Calculated properties

PET-OMat-S (machine-learned potential) predicts that AgAlTe2 (silver aluminum telluride) (space group P21/c) has a Hill-averaged shear modulus GH of 14.30 GPa, a Young's modulus E in the Hill approximation of 37.46 GPa, a highest Gamma-point phonon wavenumber of the calculated cell of 332.9 cm^-1, an isotropic Poisson ratio (VRH) of 0.310, a longitudinal sound speed in the polycrystalline material of 3.148 km s⁻¹ and a transverse sound velocity vt of the polycrystalline aggregate of 1.653 km s⁻¹.
HISS predicts that Ca2SiGeO6 (space group Fm-3m) has a Hill-averaged shear modulus GH of 159.2 GPa, a Young's modulus E in the Hill approximation of 391.6 GPa, a highest Gamma-point phonon wavenumber of the calculated cell of 958.9 cm^-1, an isotropic Poisson ratio (VRH) of 0.230, a longitudinal sound speed in the polycrystalline material of 9.717 km s⁻¹ and a transverse sound velocity vt of the polycrystalline aggregate of 5.755 km s⁻¹.
MACE-MPA-0 (machine-learned potential) predicts that PdCu5Ag3 (space group Imm2) has a Hill-averaged shear modulus GH of 34.13 GPa, a Young's modulus E in the Hill approximation of 93.02 GPa, a highest Gamma-point phonon wavenumber of the calculated cell of 184.7 cm^-1, a ΔH_mix relative to PdCu8 (I4/mmm) and PdAg8 (I4/mmm) of 81.20 meV atom⁻¹, an isotropic Poisson ratio (VRH) of 0.363 and a longitudinal sound speed in the polycrystalline material of 4.079 km s⁻¹.
PET-MAD-S 1.6 (machine-learned potential) gives Cu7AuIn (space group Imm2) a Hill-averaged shear modulus GH of 46.06 GPa, a Young's modulus E in the Hill approximation of 122.7 GPa, a highest Gamma-point phonon wavenumber of the calculated cell of 209.0 cm^-1, a ΔH_mix relative to Au8In (C2/m) and Cu8In (C2/m) of -9.155 meV atom⁻¹, an isotropic Poisson ratio (VRH) of 0.332 and a longitudinal sound speed in the polycrystalline material of 4.172 km s⁻¹.
SevenNet-l3i5 (machine-learned potential) predicts that Sc8Ir2Cu3AuIn2 (space group Pm) has a Hill-averaged shear modulus GH of 19.23 GPa, a Young's modulus E in the Hill approximation of 53.71 GPa, a highest Gamma-point phonon wavenumber of the calculated cell of 238.6 cm^-1, a ΔH_mix relative to Sc4IrCu2In (R-3m) and Sc4IrAu2In (R-3m) of -9.596 meV atom⁻¹, an isotropic Poisson ratio (VRH) of 0.397 and a longitudinal sound speed in the polycrystalline material of 3.890 km s⁻¹.
PET-OMAD-S (machine-learned potential) predicts that Y2Pt3Al (space group P63/mmc) has a Hill-averaged shear modulus GH of 59.47 GPa, a Young's modulus E in the Hill approximation of 155.9 GPa, a stiffness matrix element C11 of 239.3 GPa, a stiffness matrix element C12 of 80.48 GPa, a stiffness matrix element C13 of 89.37 GPa and a stiffness matrix element C33 of 239.8 GPa.
MACE-MPA-0+D3(BJ) (machine-learned potential) predicts that HfZrS3Se (space group C2/m) has a Hill-averaged shear modulus GH of 25.07 GPa, a Young's modulus E in the Hill approximation of 63.46 GPa and an isotropic Poisson ratio (VRH) of 0.266.
MACE-MPA-0 (machine-learned potential) gives MgTaRh2 (space group P4/mmm) a Hill-averaged shear modulus GH of 54.82 GPa, a Young's modulus E in the Hill approximation of 144.4 GPa, a stiffness matrix element C11 of 218.0 GPa, a stiffness matrix element C12 of 65.86 GPa, a stiffness matrix element C13 of 112.4 GPa and a stiffness matrix element C33 of 166.0 GPa.